DFT results

[DFT (r2SCAN)] (100)-oriented CoCu2O5Si surface in C2/m: E_ads of CH3 (this calculation's functional) = 0.63 eV
[DFT (r2SCAN)] ScHf4N4 in I4/m (remark: metallic, and in good metals electrons carry most of the heat): average sound velocity v_m = 3.83 km s⁻¹, highest acoustic velocity v_max over all propagation directions = 6.45 km s⁻¹, minimum sound velocity over all directions = 3.27 km s⁻¹, Z_ac (polycrystalline) = 69.0 MRayl, Cahill minimum thermal conductivity κ_min at 300 K = 1.11 W/m·K
[RPBE] Ca-Au-Zn compound Ca4AuZn3 in Pmm2, (001) surface: E_ads(N) from RPBE = -0.73 eV
[DFT (r2SCAN)] Y12Bi3NbO28 in C2/m, (30-1) surface: E_vac − E_VBM = 6.2 eV